Formula	Space group	Functional	Result
BiHfNbO6	#102	DFT-r2SCAN	electron density of states mass 5.7 m_e; effective density of conduction states at 300 K 3.4e+20 per cm³; distance to the next conduction band 0.00 eV; hole mass 1.2 m_e; hole density of states mass 3.2 m_e; effective density of valence states at 300 K 1.4e+20 per cm³
CaTi2O5	#63	DFT-r2SCAN	electron density of states mass 3.5 m_e; effective density of conduction states at 300 K 1.7e+20 per cm³; distance to the next conduction band 0.09 eV; hole mass 2.0 m_e; hole density of states mass 6.1 m_e; effective density of valence states at 300 K 3.8e+20 per cm³
Na2Pd(OH)6	#147	r2SCAN+rVV10	electron density of states mass 4.9 m_e; effective density of conduction states at 300 K 2.8e+20 per cm³; distance to the next conduction band 0.02 eV; hole mass 4.0 m_e; hole density of states mass 6.7 m_e; effective density of valence states at 300 K 4.4e+20 per cm³
Cs3BaPb2Br9	P-3m1	r2SCAN+rVV10	electron density of states mass 0.47 m_e; effective density of conduction states at 300 K 8.1e+18 per cm³; distance to the next conduction band 0.14 eV; hole mass 0.70 m_e; hole density of states mass 0.63 m_e; effective density of valence states at 300 K 1.3e+19 per cm³
C8H10N4NiO6S2	#2	r2SCAN+rVV10	electron density of states mass 6.9 m_e; effective density of conduction states at 300 K 4.6e+20 per cm³; distance to the next conduction band of its spin 0.42 eV; distance to the conduction bottom of the other spin 0.79 eV; hole mass 2.1 m_e; hole density of states mass 1.7 m_e
CuPdSbSe3	#19	DFT-r2SCAN	electron density of states mass 0.85 m_e; effective density of conduction states at 300 K 2e+19 per cm³; distance to the next conduction band 0.41 eV; hole mass 0.88 m_e; hole density of states mass 2.5 m_e; effective density of valence states at 300 K 9.6e+19 per cm³
C18H20N6O6	#2	r2SCAN+rVV10	electron density of states mass 5.1 m_e; effective density of conduction states at 300 K 2.9e+20 per cm³; distance to the next conduction band 0.16 eV; hole mass 8.3 m_e; hole density of states mass 7.4 m_e; effective density of valence states at 300 K 5e+20 per cm³
SrMnPoO6	#149	DFT-r2SCAN	electron density of states mass 1.1 m_e; effective density of conduction states at 300 K 2.7e+19 per cm³; distance to the next conduction band of its spin 0.57 eV; hole mass 16 m_e; hole density of states mass 10 m_e; effective density of valence states at 300 K 8.2e+20 per cm³
C14H10Cl4	#4	r2SCAN+rVV10	electron density of states mass 6.7 m_e; effective density of conduction states at 300 K 4.3e+20 per cm³; distance to the next conduction band 0.00 eV; hole mass 4.6 m_e; hole density of states mass 4.9 m_e; effective density of valence states at 300 K 2.7e+20 per cm³
Fr2NpO4	#139	DFT-r2SCAN	electron density of states mass 6.7 m_e; effective density of conduction states at 300 K 4.3e+20 per cm³; distance to the next conduction band of its spin 0.00 eV; hole density of states mass 39 m_e; effective density of valence states at 300 K 6e+21 per cm³; distance to the next valence band of its spin 0.29 eV
Cs2LiAlAs2	#72	r2SCAN+rVV10	electron density of states mass 0.85 m_e; effective density of conduction states at 300 K 2e+19 per cm³; distance to the next conduction band 0.42 eV; hole mass 2.4 m_e; hole density of states mass 5.3 m_e; effective density of valence states at 300 K 3.1e+20 per cm³
BaSnS3	#15	r2SCAN+rVV10	electron density of states mass 1.6 m_e; effective density of conduction states at 300 K 5.1e+19 per cm³; distance to the next conduction band 1.61 eV; hole mass 0.79 m_e; hole density of states mass 1.2 m_e; effective density of valence states at 300 K 3.5e+19 per cm³